Calculations on an O vacancy holding one H (charge 0; as H on metal; the missing O was bonded to 1 In, 1 Ga and 2 Zn; nearest metals Ga at 1.8 Å, Zn at 2.1 Å, In at 2.4 Å, Zn at 2.6 Å and Ga at 2.6 Å) in non-crystalline InGaZnO4 formed by cooling at 270 kelvin per picosecond with HSE06 on r²SCAN geometries (remark: not checked against measurements; a learned potential made the glass; this form is never the stable one in HSE06) yield an rms width of the whole ESR spectrum from In, Ga and H hyperfine coupling of 181.1 mT, a residual In, Ga and H hyperfine-induced ESR width without the dominant nucleus (SD of the full spectrum about its centre) of 45.6 mT and a spin participation ratio (as a fraction of a cell of about 170 atoms) of 0.046.
Calculations on an O vacancy holding one H (charge 0; with one electron trapped on metals) in non-crystalline In–Ga–Zn oxide with [In]:[Ga]:[Zn] = 2:1:3 with HSE06 on r²SCAN geometries (remark: not checked against measurements; a learned potential made the glass; such forms are almost never the stable ones; most sites may ionize in a larger cell) yield a total In, Ga and H hyperfine broadening of the ESR signal (1σ), average of 6 sites of 276.7 mT, an rms width of the whole ESR spectrum from In, Ga and H hyperfine splittings (smallest of 6 sites) of 67.3 mT, a SD of the complete ESR hyperfine pattern from In, Ga and H (maximum of 6 sites) of 563.8 mT and a 1σ spread of ΔB_rms for the full ESR pattern from In, Ga and H hyperfine splittings (6 sites) of 171.4 mT.
Calculations on interstitial H (charge 0; as H on metal; nearest metals Zn at 1.8 Å, Zn at 1.8 Å, Ga at 2.5 Å, Zn at 2.9 Å and Zn at 3.0 Å) in amorphous In-Ga-Zn oxide (In:Ga:Zn = 1:1:2) with DFT-r2SCAN (remark: not checked against measurements; a learned potential made the glass; the structure isn't a minimum in HSE06; this form is never the stable one in HSE06) yield an rms width of the whole ESR spectrum from In, Ga and H hyperfine coupling of 14.1 mT, a residual In, Ga and H hyperfine-induced ESR width without the dominant nucleus (SD of the full spectrum about its centre) of 2.6 mT and a spin participation ratio (as a fraction of a cell of about 160 atoms) of 0.050.
With DFT-r2SCAN, we obtain for interstitial H (charge 0; as H on metal; nearest metals Zn at 1.7 Å, Zn at 2.1 Å, Zn at 2.5 Å, Zn at 2.8 Å and Zn at 3.1 Å) in amorphous indium zinc oxide with an atomic In:Zn ratio of 1:3 (remark: not checked against measurements; a learned potential made the glass; the structure isn't a minimum in HSE06; this form is never the stable one in HSE06) an rms width of the whole ESR spectrum from In, Ga and H hyperfine coupling of 14.3 mT, a residual In, Ga and H hyperfine-induced ESR width without the dominant nucleus (SD of the full spectrum about its centre) of 3.2 mT and a spin participation ratio (as a fraction of a cell of about 150 atoms) of 0.056.
Calculations on an O vacancy (charge +1; the missing O was bonded to 2 Ga and 1 Zn; nearest metals Ga at 1.7 Å, Zn at 1.9 Å, Zn at 2.5 Å, Ga at 3.2 Å and Zn at 3.6 Å) in amorphous gallium zinc oxide with an atomic Ga:Zn ratio of 1:2 with DFT-r2SCAN (remark: not checked against measurements; a learned potential made the glass; this form is never the stable one in HSE06) yield an rms width of the whole ESR spectrum from In, Ga and H hyperfine coupling of 54.2 mT, a residual In, Ga and H hyperfine-induced ESR width without the dominant nucleus (SD of the full spectrum about its centre) of 1.7 mT and a spin participation ratio (as a fraction of a cell of about 160 atoms) of 0.054.
With HSE06 on r²SCAN geometries, we obtain for an O vacancy holding one H (charge 0; as H on metal; the missing O was bonded to 4 In; nearest metals In at 1.9 Å, In at 2.0 Å, In at 2.4 Å, In at 3.8 Å and In at 3.8 Å) in amorphous In-Ga oxide (In:Ga = 3:1) (remark: not checked against measurements; a learned potential made the glass; it may ionize in a larger cell; this form is never the stable one in HSE06) an rms width of the whole ESR spectrum from In, Ga and H hyperfine coupling of 462.7 mT, a residual In, Ga and H hyperfine-induced ESR width without the dominant nucleus (SD of the full spectrum about its centre) of 62.8 mT and a spin participation ratio (as a fraction of a cell of about 180 atoms) of 0.042.
Calculations on an O vacancy (charge +1; the missing O was bonded to 3 Ga; nearest metals Ga at 1.7 Å, Ga at 1.7 Å, Ga at 1.8 Å, Ga at 3.7 Å and Ga at 3.7 Å) in Ga2O3 with an amorphous structure with LAK on r²SCAN geometries (remark: not checked against measurements; a learned potential made the glass; this form is never the stable one in HSE06) yield an rms width of the whole ESR spectrum from In, Ga and H hyperfine coupling of 73.4 mT, a residual In, Ga and H hyperfine-induced ESR width without the dominant nucleus (SD of the full spectrum about its centre) of 43.8 mT and a spin participation ratio (as a fraction of a cell of about 180 atoms) of 0.045.
Calculations on an O vacancy (charge +1; the missing O was bonded to 1 Ga and 2 Zn; nearest metals Ga at 1.8 Å, Zn at 2.0 Å, Zn at 2.2 Å, In at 2.9 Å and Ga at 3.4 Å) in non-crystalline In–Ga–Zn oxide with [In]:[Ga]:[Zn] = 5:1:3 with HSE06 on r²SCAN geometries (remark: not checked against measurements; a learned potential made the glass; this form is never the stable one in HSE06) yield an rms width of the whole ESR spectrum from In, Ga and H hyperfine coupling of 37.1 mT, a residual In, Ga and H hyperfine-induced ESR width without the dominant nucleus (SD of the full spectrum about its centre) of 7.9 mT and a spin participation ratio (as a fraction of a cell of about 170 atoms) of 0.056.
Calculations on interstitial H (charge 0; as H on metal; nearest metals Zn at 1.7 Å, Zn at 2.8 Å, Ga at 3.2 Å, Ga at 3.3 Å and Ga at 3.4 Å) in amorphous Ga-Zn oxide (Ga:Zn = 2:1) with DFT-r2SCAN (remark: not checked against measurements; a learned potential made the glass; this form is never the stable one in HSE06) yield an rms width of the whole ESR spectrum from In, Ga and H hyperfine coupling of 17.3 mT, a residual In, Ga and H hyperfine-induced ESR width without the dominant nucleus (SD of the full spectrum about its centre) of 0.6 mT and a spin participation ratio (as a fraction of a cell of about 170 atoms) of 0.026.
Calculations on an O vacancy holding one H (charge 0; as H on metal; the missing O was bonded to 2 Ga and 2 Zn; nearest metals Ga at 1.8 Å, Ga at 1.8 Å, Zn at 2.3 Å, Zn at 2.3 Å and Zn at 3.5 Å) in amorphous gallium zinc oxide with an atomic Ga:Zn ratio of 1:1 with HSE06 on r²SCAN geometries (remark: not checked against measurements; a learned potential made the glass; this form is never the stable one in HSE06) yield an rms width of the whole ESR spectrum from In, Ga and H hyperfine coupling of 121.9 mT, a residual In, Ga and H hyperfine-induced ESR width without the dominant nucleus (SD of the full spectrum about its centre) of 2.1 mT and a spin participation ratio (as a fraction of a cell of about 160 atoms) of 0.026.